Simulation summary

## Br3ISr2 (space group R-3m, no. 166)
r²SCAN+rVV10 shifted to the HSE06 gap results
onset of direct absorption at 1 per μm: 5.20 eV
calculated onset above band gap: 0.10 eV
onset of direct absorption at 10 per μm: 5.84 eV
direct absorption at 589 nm: 0.00 per μm
efficiency of an ideal solar cell 0.5 μm thick by direct absorption: 0.0 %

## CrNiO6Te (space group P-31c, no. 163)
r²SCAN+U results
plasma frequency: 0.26 eV
rms Fermi velocity: 1.06 ×10⁵ m/s
resistivity times mean free path: 849 ×10⁻¹⁶ Ω m²
lowest plasma frequency: 0.16 eV
highest plasma frequency: 0.30 eV
resistivity times mean free path along best axis: 687 ×10⁻¹⁶ Ω m²

## Au3SbSr2 (space group Fmmm, no. 69)
DFT-r2SCAN results
interband ε2 (0.5 eV): 12
interband ε2 (0.75 eV): 21
interband ε2 (1 eV): 22
interband ε2 (1.25 eV): 22
interband ε2 (1.5 eV): 20
interband ε2 (2 eV): 14

## MnFeNiSi (space group F-43m)
DFT-r2SCAN results
mean Bader basin volume (Mn): 9.7 Å³
mean Bader basin volume (Fe): 11.2 Å³
mean Bader basin volume (Ni): 11.5 Å³
mean Bader basin volume (Si): 12.2 Å³